{"formula": "SrMg2SiH2", "sg": "P-3m1", "xc": "r2SCAN", "mass per unit volume [g/cm3]": 2.41}
{"formula": "Rb6W2MoO12", "sg": "C2/m", "xc": "HSE06", "calculated bandgap [eV]": 5.99}
{"formula": "Zr5Sn4", "sg": "P63/mcm", "xc": "a learned potential, quasi-harmonic to first order, on a structure that the potential relaxed and DFT didn't", "MLIP-predicted CLTE at T = 300 K, averaged over the three axes [ppm/K]": 9.8, "average linear CTE (300–1000 K, MLIP) [ppm/K]": 10.1, "MLIP-predicted mode-averaged Gruneisen parameter at T = 300 K": 1.83, "(∂P/∂T)_V at 300 K from a machine-learned interatomic potential [MPa/K]": 3.33, "linear thermal expansion coefficient along the a axis at 300 K from a machine-learning potential [ppm/K]": 9.5, "b-axis CTE at 300 K (ML potential) [ppm/K]": 9.5}
{"formula": "ScSbO4", "sg": "Cmmm", "xc": "HSE06", "calculated smallest direct gap [eV]": 3.54, "mass per unit volume [g/cm3]": 5.41}
{"formula": "YMgAg", "sg": "P-62m", "xc": "r2SCAN", "ΔE_f [eV per atom]": -0.28}
{"formula": "LiAu3", "sg": "P6_3/mmc", "xc": "phonons alone in r²SCAN, at 300 K", "electron MFP at 300 K from r²SCAN [nm]": 28.1}
{"formula": "Hg3Ta2O2F8", "sg": "P1", "xc": "r²SCAN+rVV10 with independent particles and HSE06's gap", "high-frequency dielectric constant ε_∞ in the independent-particle approximation": 4.53, "variation of the optical absorption onset with polarisation [eV]": 1.80, "photovoltaic efficiency limit for an absorber thickness of 500 nm [%]": 17.0, "linear absorption coefficient at a wavelength of 589 nm [per μm]": 0.00}
{"formula": "ThPaPt4", "sg": "I4mm", "xc": "PBEsol", "intrinsic (phonon-limited) resistivity along the easy transport direction at 300 K [micro-ohm cm]": 5.86, "ratio of the largest to the smallest principal resistivity": 2.61, "phonon-limited electrical resistivity at 77 K from the Ziman formula [micro-ohm cm]": 1.42, "phonon-limited TCR at 300 K [% per K]": 0.348, "Drude transport lifetime τ_tr at T = 300 K [fs]": 57.3, "unscreened plasma energy ħω_p calculated with the PBEsol functional [eV]": 3.40}